Formula; Space group; Case; Functional; Remark; Nuclear quadrupole coupling constant of ¹⁷O [MHz]
polar orthorhombic HfO2; Pca2_1; Al_Hf–Y_Hf center, charge -1, spin 1/2, about C1 symmetry, nucleus: O with 2 Hf at 2.05 to 2.09 Å and 1 Y at 2.13 Å, 2.93 Å from the atom with the most spin; PBEsol on HSE06 geometries; "this charge is never the stable one; the electron may be partly the host's own; the sign means little, as η is near 1"; 1.51
HfZrO4; Pc; N on O's site next to N on O's site, polar orthorhombic phase, Hf and Zr in alternate (001) planes, charge -1, spin 1/2, on the O site with 2 Hf and 1 Zr at a mean 2.11 Å and the O site with 2 Hf and 2 Zr at a mean 2.19 Å, about C1 symmetry, nucleus: O with 2 Zr at 2.02 to 2.22 Å and 1 Hf at 2.11 Å, 2.86 Å from the atom with the most spin; DD-PBE0 on HSE06 geometries; "this charge is never the stable one; the sign means little, as η is near 1"; 1.64